DFT results

Calculations on tetragonal La5CuAg4 in P4/mmm, no. 123 with DFT-r2SCAN yield a mean atoms-in-molecules (AIM) charge on La of 1.29 e, a mean atoms-in-molecules (AIM) charge on Cu of -1.28 e and a mean atoms-in-molecules (AIM) charge on Ag of -1.30 e.
With DFT-r2SCAN, we obtain for Fr2Al2As2O7 in Imm2 a mean atoms-in-molecules (AIM) charge on Fr of 0.89 e, a mean atoms-in-molecules (AIM) charge on Al of 2.57 e, a mean atoms-in-molecules (AIM) charge on As of 1.75 e and a mean atoms-in-molecules (AIM) charge on O of -1.49 e.
With DFT-r2SCAN, we obtain for rhombohedral ordered Sr0.25Ca0.75Ag2 in R3m, no. 160 a mean atoms-in-molecules (AIM) charge on Sr of 1.30 e, a mean atoms-in-molecules (AIM) charge on Ca of 1.35 e and a mean atoms-in-molecules (AIM) charge on Ag of -0.67 e.
Calculations on CdWSbO6 in P42nm with r²SCAN+U yield a mean atoms-in-molecules (AIM) charge on Cd of 1.40 e, a mean atoms-in-molecules (AIM) charge on W of 2.93 e, a mean atoms-in-molecules (AIM) charge on Sb of 3.06 e and a mean atoms-in-molecules (AIM) charge on O of -1.23 e.